DFT results

Calculations on the interface of GaP1−xSbx (x = 0.125) with AlAs1−xPx (x = 0.75) (substrate: AlAs0.25P0.75(110)) with HSE06 + spin-orbit coupling yield a conduction band offset ΔE_c (positive if lower in GaP0.875Sb0.125) of -0.498 eV, a valence band offset ΔE_v (positive if lower in AlAs0.25P0.75) of 0.804 eV, a calculated energy gap of GaP0.875Sb0.125 of 1.811 eV and a calculated energy gap of AlAs0.25P0.75 of 2.117 eV. With a dielectric-dependent hybrid + spin-orbit coupling, we obtain for the interface of BaxSr1−xTiO3 (x = 0.5) with LaScO3 (substrate: Sr0.5Ca0.5ZrO3(001)) (remark: this method failed a lab check: barrier for electrons) a conduction band offset ΔE_c (positive if lower in Ba0.5Sr0.5TiO3) of 2.591 eV. With a dielectric-dependent hybrid + spin-orbit coupling, we obtain for the interface of PbTiO3 with BaxSr1−xTiO3 (x = 0.5) (substrate: NdGaO3(001)) (remark: this method failed a lab check: barrier for electrons) a conduction band offset ΔE_c (positive if lower in PbTiO3) of -0.008 eV. With HSE06 + spin-orbit coupling, we obtain for the interface of InP with In0.6875Ga0.3125As0.6875P0.3125 (substrate: InP(001)) a conduction band offset ΔE_c (positive if lower in InP) of -0.263 eV, a valence band offset ΔE_v (positive if lower in In0.6875Ga0.3125As0.6875P0.3125) of -0.329 eV, a calculated energy gap of InP of 1.384 eV and a calculated energy gap of In0.6875Ga0.3125As0.6875P0.3125 of 0.792 eV. Calculations on the interface of HgxCd1−xTe (x = 0.4375) with CdTe (substrate: CdTe(001)) with HSE06 + spin-orbit coupling yield a conduction band offset ΔE_c (positive if lower in Hg0.4375Cd0.5625Te) of 0.526 eV, a valence band offset ΔE_v (positive if lower in CdTe) of 0.225 eV, a calculated energy gap of Hg0.4375Cd0.5625Te of 0.516 eV and a calculated energy gap of CdTe of 1.266 eV. Calculations on the interface of ZnS1−xSex (x = 0.8125) with ZnSe (substrate: GaAs(001)) with HSE06 + spin-orbit coupling yield a conduction band offset ΔE_c (positive if lower in ZnS0.1875Se0.8125) of -0.012 eV, a valence band offset ΔE_v (positive if lower in ZnSe) of -0.068 eV, a calculated energy gap of ZnS0.1875Se0.8125 of 2.399 eV and a calculated energy gap of ZnSe of 2.318 eV. With HSE06 + spin-orbit coupling, we obtain for the interface of Al0.75Ga0.25As0.375Sb0.625 with GaAs1−xSbx (x = 0.6875) (substrate: InP(001)) a conduction band offset ΔE_c (positive if lower in Al0.75Ga0.25As0.375Sb0.625) of -0.354 eV, a valence band offset ΔE_v (positive if lower in GaAs0.3125Sb0.6875) of -0.403 eV, a calculated energy gap of Al0.75Ga0.25As0.375Sb0.625 of 1.409 eV and a calculated energy gap of GaAs0.3125Sb0.6875 of 0.652 eV. Calculations on the interface of SrGeO3 with LaAlxGa1−xO3 (x = 0.25) (substrate: SrGeO3(001)) with a dielectric-dependent hybrid + spin-orbit coupling (remark: this method failed a lab check: barrier for electrons) yield a conduction band offset ΔE_c (positive if lower in SrGeO3) of 3.071 eV. With a dielectric-dependent hybrid + spin-orbit coupling, we obtain for the interface of KNbO3 with PbZrxTi1−xO3 (x = 0.75) (substrate: KNbO3(001)) (remark: this method failed a lab check: barrier for electrons) a conduction band offset ΔE_c (positive if lower in KNbO3) of 0.997 eV. Calculations on the interface of In0.3125Al0.25Ga0.4375As0.25P0.75 with InxGa1−xP (x = 0.5) (substrate: GaAs(110)) with HSE06 + spin-orbit coupling yield a conduction band offset ΔE_c (positive if lower in In0.3125Al0.25Ga0.4375As0.25P0.75) of -0.159 eV, a valence band offset ΔE_v (positive if lower in In0.5Ga0.5P) of 0.019 eV, a calculated energy gap of In0.3125Al0.25Ga0.4375As0.25P0.75 of 2.085 eV and a calculated energy gap of In0.5Ga0.5P of 1.945 eV. Calculations on Al0.125Ga0.875As0.1875Sb0.8125/In0.3125Al0.4375Ga0.25Sb on GaSb(001) with HSE06 + spin-orbit coupling yield a conduction band offset ΔE_c (positive if lower in Al0.125Ga0.875As0.1875Sb0.8125) of 0.466 eV, a valence band offset ΔE_v (positive if lower in In0.3125Al0.4375Ga0.25Sb) of -0.011 eV, a calculated energy gap of Al0.125Ga0.875As0.1875Sb0.8125 of 0.548 eV and a calculated energy gap of In0.3125Al0.4375Ga0.25Sb of 1.003 eV. With HSE06 + spin-orbit coupling, we obtain for CdS0.875Te0.125/Zn0.1875Mg0.8125Se on InP(001) a conduction band offset ΔE_c (positive if lower in CdS0.875Te0.125) of 1.067 eV, a valence band offset ΔE_v (positive if lower in Zn0.1875Mg0.8125Se) of 0.527 eV, a calculated energy gap of CdS0.875Te0.125 of 1.626 eV and a calculated energy gap of Zn0.1875Mg0.8125Se of 3.220 eV. In experiments on the interface of Ge with ZnSe, the conduction band offset is 0.51 eV (ZnSe's edge is the higher, average of several measurements, amorphous and crystalline Ge, photoemission). Calculations on the interface of ZnSe with Ge (substrate: Ge(110)) with HSE06 + spin-orbit coupling (remark: this method failed a lab check: barrier for electrons) yield a conduction band offset ΔE_c (positive if lower in ZnSe) of -0.048 eV. With HSE06 + spin-orbit coupling, we obtain for the interface of AlxGa1−xSb (x = 0.375) with GaSb (substrate: GaSb(001)) a conduction band offset ΔE_c (positive if lower in Al0.375Ga0.625Sb) of -0.305 eV, a valence band offset ΔE_v (positive if lower in GaSb) of -0.164 eV, a calculated energy gap of Al0.375Ga0.625Sb of 1.058 eV and a calculated energy gap of GaSb of 0.589 eV. With HSE06 + spin-orbit coupling, we obtain for the interface of Al0.625Ga0.375As0.625Sb0.375 with InxAl1−xAs (x = 0.5) (substrate: InP(001)) a conduction band offset ΔE_c (positive if lower in Al0.625Ga0.375As0.625Sb0.375) of -0.444 eV, a valence band offset ΔE_v (positive if lower in In0.5Al0.5As) of 0.334 eV, a calculated energy gap of Al0.625Ga0.375As0.625Sb0.375 of 1.539 eV and a calculated energy gap of In0.5Al0.5As of 1.429 eV. Calculations on the interface of NaxAg1−xTaO3 (x = 0.5) with Ba0.5Pb0.5Hf0.25Ti0.75O3 (substrate: Ba0.5Pb0.5Hf0.25Ti0.75O3(001)) with a dielectric-dependent hybrid + spin-orbit coupling (remark: this method failed a lab check: barrier for electrons) yield a conduction band offset ΔE_c (positive if lower in Na0.5Ag0.5TaO3) of -0.478 eV. With HSE06 + spin-orbit coupling, we obtain for the interface of AlxGa1−xAs (x = 0.75) with InxAl1−xP (x = 0.3125) (substrate: GaAs(001)) a conduction band offset ΔE_c (positive if lower in Al0.75Ga0.25As) of -0.267 eV, a valence band offset ΔE_v (positive if lower in In0.3125Al0.6875P) of 0.392 eV, a calculated energy gap of Al0.75Ga0.25As of 1.961 eV and a calculated energy gap of In0.3125Al0.6875P of 2.087 eV. With HSE06 + spin-orbit coupling, we obtain for the interface of CdS with ZnSe1−xTex (x = 0.6875) (substrate: InP(110)) a conduction band offset ΔE_c (positive if lower in CdS) of 1.035 eV, a valence band offset ΔE_v (positive if lower in ZnSe0.3125Te0.6875) of -1.254 eV, a calculated energy gap of CdS of 2.087 eV and a calculated energy gap of ZnSe0.3125Te0.6875 of 1.868 eV. With a dielectric-dependent hybrid + spin-orbit coupling, we obtain for PbHfO3/BaTiO3 on PbHfO3(001) (remark: this method failed a lab check: barrier for electrons) a conduction band offset ΔE_c (positive if lower in PbHfO3) of -0.925 eV. Calculations on In0.625Al0.375P/In0.25Ga0.75P on GaAs(110) with HSE06 + spin-orbit coupling yield a conduction band offset ΔE_c (positive if lower in In0.625Al0.375P) of 0.002 eV, a valence band offset ΔE_v (positive if lower in In0.25Ga0.75P) of -0.181 eV, a calculated energy gap of In0.625Al0.375P of 2.078 eV and a calculated energy gap of In0.25Ga0.75P of 1.899 eV. With HSE06 + spin-orbit coupling, we obtain for the interface of Al0.9375Ga0.0625As0.75Sb0.25 with InxGa1−xAs (x = 0.875) (substrate: InP(001)) a conduction band offset ΔE_c (positive if lower in Al0.9375Ga0.0625As0.75Sb0.25) of -0.889 eV, a valence band offset ΔE_v (positive if lower in In0.875Ga0.125As) of -0.247 eV, a calculated energy gap of Al0.9375Ga0.0625As0.75Sb0.25 of 1.506 eV and a calculated energy gap of In0.875Ga0.125As of 0.369 eV. Calculations on Sr0.5Ca0.5Zr0.5Ti0.5O3/CaZrO3 on Sr0.5Ca0.5Zr0.5Ti0.5O3(001) with a dielectric-dependent hybrid + spin-orbit coupling (remark: this method failed a lab check: barrier for electrons) yield a conduction band offset ΔE_c (positive if lower in Sr0.5Ca0.5Zr0.5Ti0.5O3) of 1.256 eV. Calculations on the interface of KxNa1−xSbO3 (x = 0.5) with AgNbO3 (substrate: AgNbO3(001)) with a dielectric-dependent hybrid + spin-orbit coupling (remark: this method failed a lab check: barrier for electrons) yield a conduction band offset ΔE_c (positive if lower in K0.5Na0.5SbO3) of 1.175 eV. With a dielectric-dependent hybrid + spin-orbit coupling, we obtain for the interface of β-Al0.5In0.25Ga1.25O3 with β-(AlxGa1−x)2O3 (x = 0.125) (substrate: β-Al0.5In0.25Ga1.25O3(001)) a conduction band offset ΔE_c (positive if lower in β-Al0.5In0.25Ga1.25O3) of -0.020 eV, a calculated energy gap of β-Al0.5In0.25Ga1.25O3 of 5.105 eV and a calculated energy gap of β-Al0.25Ga1.75O3 of 5.149 eV. With HSE06 + spin-orbit coupling, we obtain for the interface of Ge1−xSnx (x = 0.09375) with Si0.5Ge0.375Sn0.125 (substrate: Ge(001)) a conduction band offset ΔE_c (positive if lower in Ge0.90625Sn0.09375) of -0.100 eV, a valence band offset ΔE_v (positive if lower in Si0.5Ge0.375Sn0.125) of 0.454 eV, a calculated energy gap of Ge0.90625Sn0.09375 of 0.459 eV and a calculated energy gap of Si0.5Ge0.375Sn0.125 of 0.813 eV. With HSE06 + spin-orbit coupling, we obtain for the interface of AlxGa1−xN (x = 0.625) with AlxGa1−xN (x = 0.9375) (substrate: GaN(0001)) a conduction band offset ΔE_c (positive if lower in Al0.625Ga0.375N) of 0.492 eV, a calculated energy gap of Al0.625Ga0.375N of 4.310 eV and a calculated energy gap of Al0.9375Ga0.0625N of 4.930 eV. With HSE06 + spin-orbit coupling, we obtain for the interface of ZnS with HgxZn1−xS (x = 0.125) (substrate: Hg0.125Zn0.875S(001)) a conduction band offset ΔE_c (positive if lower in ZnS) of -0.430 eV, a valence band offset ΔE_v (positive if lower in Hg0.125Zn0.875S) of -0.087 eV, a calculated energy gap of ZnS of 3.286 eV and a calculated energy gap of Hg0.125Zn0.875S of 2.769 eV. Calculations on the interface of K0.5Ag0.5Ta0.5Sb0.5O3 with YInO3 (substrate: YInO3(001)) with a dielectric-dependent hybrid + spin-orbit coupling (remark: this method failed a lab check: barrier for electrons) yield a conduction band offset ΔE_c (positive if lower in K0.5Ag0.5Ta0.5Sb0.5O3) of 0.433 eV. Calculations on the interface of SrZrxSn1−xO3 (x = 0.25) with BaTiO3 (substrate: BaTiO3(001)) with a dielectric-dependent hybrid + spin-orbit coupling (remark: this method failed a lab check: barrier for electrons) yield a conduction band offset ΔE_c (positive if lower in SrZr0.25Sn0.75O3) of -1.397 eV. Calculations on Si0.90625Ge0.09375/Si0.65625Ge0.34375 on Si(001) with HSE06 + spin-orbit coupling yield a conduction band offset ΔE_c (positive if lower in Si0.90625Ge0.09375) of 0.087 eV, a valence band offset ΔE_v (positive if lower in Si0.65625Ge0.34375) of -0.258 eV, a calculated energy gap of Si0.90625Ge0.09375 of 1.046 eV and a calculated energy gap of Si0.65625Ge0.34375 of 0.875 eV. With a dielectric-dependent hybrid + spin-orbit coupling, we obtain for PbTiO3/YGa0.5Lu0.5O3 on LSAT(001) (remark: this method failed a lab check: barrier for electrons) a conduction band offset ΔE_c (positive if lower in PbTiO3) of 3.344 eV. Calculations on the interface of Al0.1875Ga0.8125As0.4375P0.5625 with GaAs (substrate: In0.3125Al0.6875P(001)) with HSE06 + spin-orbit coupling yield a conduction band offset ΔE_c (positive if lower in Al0.1875Ga0.8125As0.4375P0.5625) of -0.188 eV, a valence band offset ΔE_v (positive if lower in GaAs) of -0.373 eV, a calculated energy gap of Al0.1875Ga0.8125As0.4375P0.5625 of 1.924 eV and a calculated energy gap of GaAs of 1.363 eV.